DFT results

MnBiVO5 (space group P-1)
functional: DFT (r2SCAN)
calculated gap between filled and empty bands at the mesh's k-points, which can be wider than the band gap (0 if under 0.1 eV): 1.53 eV

Ba2SrV2O8 (space group R3m)
functional: PBE+U
calculated gap between filled and empty bands at the mesh's k-points, which can be wider than the band gap (0 if under 0.1 eV): 3.79 eV

Ba2GdAg5Se6 (space group C2/m)
functional: PBE+U
calculated gap between filled and empty bands at the mesh's k-points, which can be wider than the band gap (0 if under 0.1 eV): 1.02 eV

SrMgMnF6 (space group P-31c)
functional: DFT (r2SCAN)
calculated gap between filled and empty bands at the mesh's k-points, which can be wider than the band gap (0 if under 0.1 eV): 3.55 eV

SmPrV4Ge4 (space group P4/mmm)
functional: DFT-PBE
remark: 4f levels left out
calculated gap between filled and empty bands at the mesh's k-points, which can be wider than the band gap (0 if under 0.1 eV): 0.00 eV

Ti3CrZn2C (space group Fd-3m)
functional: DFT-PBE
calculated gap between filled and empty bands at the mesh's k-points, which can be wider than the band gap (0 if under 0.1 eV): 0.00 eV

Bi2V2O7 (space group Fd-3m)
functional: DFT (r2SCAN)
calculated gap between filled and empty bands at the mesh's k-points, which can be wider than the band gap (0 if under 0.1 eV): 0.00 eV

Sr2Mn3CuO6 (space group Fmmm)
functional: PBE+U
calculated gap between filled and empty bands at the mesh's k-points, which can be wider than the band gap (0 if under 0.1 eV): 0.24 eV

V9CoC6 (space group I4/m)
functional: DFT-PBE
calculated gap between filled and empty bands at the mesh's k-points, which can be wider than the band gap (0 if under 0.1 eV): 0.00 eV

ilmenite CoSnO3 (space group R-3)
functional: PBE+U
calculated gap between filled and empty bands at the mesh's k-points, which can be wider than the band gap (0 if under 0.1 eV): 1.39 eV

Mg2GdPtCd2 (space group P-62m)
functional: PBE+U
calculated gap between filled and empty bands at the mesh's k-points, which can be wider than the band gap (0 if under 0.1 eV): 0.00 eV

NaLiMnO3 (space group Fdd2)
functional: DFT (r2SCAN)
calculated gap between filled and empty bands at the mesh's k-points, which can be wider than the band gap (0 if under 0.1 eV): 1.81 eV